Computed values

[LDA] PbMgO₂ (P4mm): calculated smallest direct gap = 1.553 eV